Computed values

Calculations on CsRbSnCl6 in F-43m with GGA-PBEsol yield an electron effective mass of 0.51 m_e.

With mBJ, we obtain for cubic CsKPdF₆ in F4̄3m, #216 (remark: doubtful) an electron effective mass of 6.15 m_e.

Calculations on monoclinic ordered InSe₀.₇₅S₀.₂₅ in Pm, #6 with RPBE yield an electron effective mass of 0.10 m_e.

With PBE+D3(BJ), we obtain for a 2D sheet of tetragonal ZnSn₃O₄ in I4mm, #107 (3 layers) an electron effective mass of 0.52 m_e.

With DFT-LDA, we obtain for monoclinic ordered Al₀.₇₅Ga₀.₂₅As₀.₇₅Sb₀.₂₅ in Pm, #6 (remark: doubtful) an electron effective mass of 0.16 m_e.

With DFT-LDA, we obtain for monoclinic Cd₂HgCl₆ in C2/m, #12 an electron effective mass of 0.34 m_e.

With GGA-PBEsol, we obtain for RbYCdN2 in P222 an electron effective mass of 0.29 m_e.

Calculations on trigonal Hf₃SeS₅ in P31m, #157 with PBE+D3(BJ) yield an electron effective mass of 0.54 m_e.